Sc replacing Si paired with P replacing Si in 4H-SiC (P6_3mc) (4H polytype, charge +1, spin 1/2, on the quasi-cubic site of Si and the quasi-cubic site of Si, about C1 symmetry, nucleus: Si with 4 C at 1.86 to 1.88 Å, 1.86 Å from the atom with the most spin) was studied in HSE06 (remark: the isotropic part lacks core polarization), where its eigenvalue of A(²⁹Si) closest to zero equals 26.8 MHz, its median-magnitude eigenvalue of A(²⁹Si) equals 29.1 MHz and its ²⁹Si A-tensor eigenvalue of greatest magnitude equals 30.6 MHz.
the Si-terminated ZrSi2(021) slab with Zn substituted at one Si site 5.3 Å below the surface (axes c < a < b) was studied in RPBE on rescaled rev-vdW-DF2 geometries (remark: the same calculation in rev-vdW-DF2 missed its lab check on pure metals), where its ΔE_sub (Zn from Zn(s), Si to Si(s)) equals 0.73 eV.
the reaction Ru(acac)* → Ru* + acac* on Al/Ru-terminated RuAl(110) (acac: acetylacetonate) was studied in r2SCAN+rVV10//rev-vdW-DF2 (remark: this method puts whole depositions too far uphill; the slab's lower magnetic state isn't used), where its reaction energy relative to isolated adsorbed species, without coadsorbate interactions equals -0.04 eV.
Within HSE06 at r2SCAN's lattice, P replacing Te paired with Ag replacing Cd in zinc-blende CdTe (F-43m) (charge -1, C3v symmetry) is found to have a P-Ag bond distance at the defect in the 64-site cell with one k-point of 2.600 Å.
Within harmonic transition-state theory on optB88-vdW//rev-vdW-DF2, CH3OH* + F* → CH3O* + HF* on Mo(321) predosed to 10.8 F per nm² (1.11 nm² cell) (remark: the same calculation in rev-vdW-DF2 missed its lab check on clean surfaces' barriers) is found to have a log10 of the forward rate constant in s⁻¹ at 200 °C, per site at unit coverages of 10.6, a log10 of the forward rate constant in s⁻¹ at 300 °C, per site at unit coverages of 11.0, a log10 of the forward rate constant in s⁻¹ at 400 °C, per site at unit coverages of 11.4 and a log10 of the reverse reaction rate per site in s⁻¹ at unit coverages and 300 °C of 8.5.
Within LAK on r2SCAN+rVV10 geometries, HfS2 (P-3m1) with Ta replacing 4.17% of the Hf atoms, i.e. 6.2×10²⁰ Ta atoms per cm³ (bulk layered crystal, periodic array of neutral dopants, at the undoped r2SCAN+rVV10 lattice, site symmetry -3m, no spin-orbit coupling) (remark: not checked against measurements; another form is close in energy, and other methods may prefer it) is found to have a supercell magnetic moment per dopant atom of 1 Bohr magnetons, a magnetic moment of the tantalum atom of 0.48 Bohr magnetons and a spin moment on the atoms adjacent to Ta of -0.01 Bohr magnetons.
Within RPBE, I at an interstitial site in Ni (Fm-3m) (ferromagnetic, another low site, I takes a site of Ni and pushes that atom out, I next to 12 Ni, host Ni displaced off the lattice sites, 0.36 Å from the nearest ideal Ni site) is found to have a shortest iodine-nickel distance of 2.32 Å.
An In atom (neighbours O at 2.08, 2.10, 2.21, 2.22, 2.30 and 2.33 Å; nearest metal Zn at 2.97 Å; 2.53 Å from the defect) at an O vacancy (charge +2; the missing O was bonded to 3 In and 1 Zn; nearest metals In at 2.0 Å, Zn at 2.4 Å, In at 2.5 Å, In at 2.6 Å and Zn at 3.2 Å) in non-crystalline In-Zn oxide of metal composition In:Zn = 2:1 was studied in LAK ΔSCF on r2SCAN geometries (remark: not checked against measurements; a learned potential made the glass; without the cell's charged background, about 0.2 eV higher per unit of positive charge), where its EB(In 3d) − ⟨EB(In 3d, defect-free film)⟩ equals 0.26 eV.
An F atom (bonded to Mo; accepting an H bond from O) of intact adsorbed MoF6 on hydroxylated monoclinic HfO2(-111), with 2.3 terminal OH, 2.3 bridging OH and 2.3 H2O per nm² (coverage 0.76 per nm²) was studied in r2SCAN ΔSCF on r2SCAN+rVV10 geometries (remark: its lab check passed, but had no case like this; a bond of the surface opens; less sure, as electrons probably drifted into a level that the hole pulls down), where its F 1s BE (vs. E_vac of the adsorbate-free surface, one-point calibration to experiment) equals 690.14 eV.
gas-phase ligand exchange between W(CH3)6 and Zn(C2H5)2 to form W(C2H5)(CH3)5 and Zn(C2H5)(CH3) was studied in transition-state theory with Eckart tunneling on PBE0-D3(BJ)//ωB97X-D3(BJ) (remark: not checked against measurements; overstated, as the saddle lies below the reactants), where its log10(k∞/cm³ molecule⁻¹ s⁻¹) at 100 °C equals -20.2, its log10(k∞/cm³ molecule⁻¹ s⁻¹) at 200 °C equals -19.6, its log10(k∞/cm³ molecule⁻¹ s⁻¹) at 300 °C equals -19.2 and its log10(k∞/cm³ molecule⁻¹ s⁻¹) at 400 °C equals -18.9.
rock-salt MgO with 1 Sc for Mg and 1 Li for Mg in 16 formula units (lowest arrangement found, stress-free, space group I4/mmm, pseudocubic axes a ≤ b ≤ c, single domain at 0 K and fixed strain) was studied in PBEsol (remark: not checked against measurements; r2SCAN+rVV10 misses the rise in permittivity seen in real (Be,Mg)O films), where its effective dielectric constant along the c axis over a ±1 MV/cm field range equals 11.6, its ΔPc at 1 MV/cm equals 0.93 μC/cm² and its stored energy density at 1 MV/cm along the c axis equals 0.47 J/cm³.
Ge replacing Sb in Al4Sb3As (P-43m) (an ordered alloy) was studied in DD-RSH-CAM (remark: this method missed its lab check), where its highest stable charge state equals 0.00 e and its lowest thermodynamically stable charge state equals -1 e.
The band of the Zn-O stretch of O bonded to Hf and three Zn (mixed with the motion of the slab's own bonds; one mode per cell) at the reacting site after the step HfCl4 → HfCl3* + Cl* on bare (10-10) surface of wurtzite ZnO (1.3 nm² cell) was studied in r2SCAN+rVV10 (remark: such values missed their lab check in r2SCAN+rVV10; the product may have lower forms; less sure, as it couples to atoms that were held), where its ω_harm equals 449 cm⁻¹.
An O atom (bonded to 1 In and 2 Zn; 2.63 Å from the defect) at interstitial H (charge -1; as a hydroxyl; nearest metals Zn at 2.6 Å, Zn at 2.6 Å, In at 2.7 Å, In at 2.7 Å and Zn at 3.0 Å) in amorphous In-Zn oxide (In:Zn = 1:1) was studied in r2SCAN (remark: such values missed their lab check; a learned potential made the glass; it may ionize in a larger cell; metals trap two of the electrons, and in HSE06 such forms are almost never as stable as charge +1; includes a lasting rearrangement of the glass), where its ¹⁷O quadrupolar coupling constant C_Q equals 4.58 MHz and its EFG tensor asymmetry equals 0.78.
Within r2SCAN on HSE06 geometries, Sn at a substitutional site paired with B at a substitutional site in diamond (C) (charge 0, spin 1/2, about C3v symmetry, nucleus: Sn with 6 C at 1.89 to 2.56 Å and 1 B at 1.94 Å, part of the defect, 1.94 Å from the atom with the most spin) (remark: the isotropic part lacks core polarization) is found to have an a_iso(¹¹⁹Sn) of -1258 MHz and an axial component b of the tin-119 hyperfine tensor (A∥ = A_iso + 2b) of -417 MHz.
Within LAK on r2SCAN geometries, an O atom (bonded to 3 Ga; to 1 In and 2 Ga without the defect; 2.35 Å from the defect) at interstitial H (charge -1; as H on metal; nearest metals In at 1.9 Å, Ga at 1.9 Å, Zn at 2.6 Å, Ga at 2.8 Å and Zn at 3.1 Å) in a-In–Ga–Zn–O with cation ratio In:Ga:Zn = 1:4:1 (remark: such values missed their lab check; a learned potential made the glass; usually not the lowest form at this charge; includes a lasting rearrangement of the glass) is found to have a ¹⁷O quadrupolar coupling constant C_Q of 3.53 MHz.
Within PBEsol, the band of the Ga-O stretch of OH bonded to Ga (the lower in wavenumber of 2 such; one mode per cell) at the reacting site before the step O-H* + O-AlCl2* → (O)2AlCl* + HCl (earlier: AlCl3 monomer binds at O-H and loses Cl as HCl) on InGaZnO4 (amorphous, surface OH: 6.9 nm⁻²) (1.2 nm² cell) (remark: one small patch, and a learned potential made the glass; other bonds also changed, which the equation doesn't show) is found to have an avg. bond length (stretching bonds) of 1.823 Å.
An O monovacancy paired with Y replacing Zr in HfZrO4 (Pc) (on the O site with 1 Hf + 2 Zr neighbours at a mean 2.11 Å, net spin 1 μB at charge 0 and 0 μB at charge -1, in a metastable form at charge -1) was studied in DD-r2SCAN (remark: the pair isn't bound at some charges; such values missed their lab check), where its photon energy of vertical emission on electron capture at charge 0, if radiative equals 0.58 eV and its vertical defect-to-conduction-band transition energy, initial charge -1 equals 2.39 eV.
Within HSE06, an O atom (bonded to 2 Si at 1.63 to 1.66 Å with an angle of 131°; 1.5 Å from the defect's centre; 5.4 Å into the amorphous SiO2 from the interface) at interstitial H (charge +1; 4.1 Å into the amorphous SiO2 from the interface) in a stack of amorphous SiO2/amorphous InGaZnO4 heterostructure (remark: one small model of the interface) is found to have a ground-state IAO charge of O of -0.90 e.
Mg-Zr co-doped h-BN-like GaN (8.33% Mg, 8.33% Zr of cation sites), constrained to be planar (clamped to the wurtzite phase's (0001) plane at 0% biaxial strain, one quasi-random Ga40Mg4Zr4N48 cell) was studied in r2SCAN (remark: not checked against measurements), where its a-axis lattice constant equals 3.239 Å and its cell length c equals 5.019 Å.
Within ωB97M-V/C-PCM//B3LYP-D4 with no outer waters and a literature proton hydration energy, the loss of H⁺ from [Ru(C5H7O2)(H2O)4]⁺ to give [Ru(C5H7O2)(OH)(H2O)3] in water (ligand, in any protonation state: acetylacetonate) (remark: the same calculation in ωB97M-V/SMD missed its lab check; a structure keeps a stray imaginary mode) is found to have an acid dissociation constant (pKa) at 25 °C of 11.9.
Within r2SCAN, CoAl (Pm-3m) (in compression along [110], other stresses relaxed) (remark: run without spin, though a magnetic state lies lower at the highest stress) is found to have a (V − V0)/V0 at 12% strain in compression of -3.1 %, a (V − V0)/V0 at 13% strain in compression of -2.8 % and a (V − V0)/V0 at 14% strain in compression of -2.3 %.
Within ωB97M-V//ωB97X-D3(BJ), the entrance-channel complex of the gas-phase Ta(NH2)2F3 + NH3 → Ta(NH2)3F2 + HF protolysis (singlet) (remark: not checked against measurements) is found to have an enthalpy minus the summed enthalpies of the isolated reactants, all at 298 K of -83.4 kJ mol⁻¹.
rutile TiO2 with 1 Dy for Ti and 1 F for O in 16 formula units (lowest arrangement found, stress-free, space group Cm, the ideal rutile cell's axes a ≤ b, single domain at 0 K and fixed strain) was studied in PBEsol (remark: the same calculation in r2SCAN+rVV10 missed its lab check; the rutile cell can't hold a distortion that may lower it; the cell is polar, so this may be a frozen ferroelectric's response; undoped rutile TiO2 comes out much too soft), where its average static dielectric constant equals 216, its static dielectric tensor component εaa equals 174, its zero-frequency dielectric constant for E ∥ b equals 178 and its static dielectric constant along c equals 297.